Computed values

A15 Nb3Ge (Pm-3n), (211) surface | DFT (r2SCAN) (remark: on (211), with the saddle 0.64 eV below the gas) | ΔE‡_diss from H2O(g) (r²SCAN) 0.00 eV
hexagonal ordered Hf0.5Ti0.5B2(10-12) surface (#191) | DFT (r2SCAN) (remark: on (10−12), with the saddle 0.60 eV below the gas) | ΔE‡_diss from H2O(g) (r²SCAN) 0.00 eV
rhombohedral Nb7Fe6(0001) surface (#166) | DFT (r2SCAN) (remark: on the Nb side of (0001), with the saddle 0.59 eV below the gas) | ΔE‡_diss from H2O(g) (r²SCAN) 0.00 eV
ZrZn2Ga (P4/mmm), (111) surface | DFT (r2SCAN) (remark: on (111), with the saddle 0.23 eV below the gas) | ΔE‡_diss from H2O(g) (r²SCAN) 0.00 eV
cubic V(100) surface (#223) | DFT (r2SCAN) (remark: on (100), with the saddle 0.79 eV below the gas) | ΔE‡_diss from H2O(g) (r²SCAN) 0.00 eV
MnP-type NiSi(011) surface (#62) | DFT (r2SCAN) (remark: on (011), with the saddle 0.13 eV below the gas) | ΔE‡_diss from H2O(g) (r²SCAN) 0.00 eV
orthorhombic Sc3AsS(013) surface (#62) | DFT (r2SCAN) (remark: on (013), with the saddle 1.12 eV below the gas) | ΔE‡_diss from H2O(g) (r²SCAN) 0.00 eV
tetragonal Zr4CN(100) surface (#109) | DFT (r2SCAN) (remark: on (100), with the saddle 1.10 eV below the gas) | ΔE‡_diss from H2O(g) (r²SCAN) 0.00 eV
tetragonal CaHfIr(001) surface (#129) | DFT (r2SCAN) (remark: on (001), with the saddle 0.82 eV below the gas) | ΔE‡_diss from H2O(g) (r²SCAN) 0.00 eV
tetragonal Nb5Be2Sb(001) surface (#140) | DFT (r2SCAN) (remark: on the Nb side of (001), with the saddle 0.78 eV below the gas) | ΔE‡_diss from H2O(g) (r²SCAN) 0.00 eV
rhombohedral ordered Hf0.5Ti0.5N(10-14) surface (#166) | DFT (r2SCAN) (remark: on (10−14), with the saddle 0.55 eV below the gas) | ΔE‡_diss from H2O(g) (r²SCAN) 0.00 eV
orthorhombic Zr3GeN(130) surface (#63) | DFT (r2SCAN) (remark: on (130), with the saddle 0.65 eV below the gas) | ΔE‡_diss from H2O(g) (r²SCAN) 0.00 eV
BiIn2Te3 (P-3m1), (01-13) surface | DFT (r2SCAN) (remark: on the In side of (01−13), next to In) | ΔE‡_diss from H2O(g) (r²SCAN) 0.84 eV | activation barrier Ea for H2O(ads) dissociation calculated with the r2SCAN functional 1.21 eV | r²SCAN transition state energy for dissociative chemisorption of H2O 0.836 eV | EFS(H2O dissociation, adjacent fragments, r²SCAN) 0.10 eV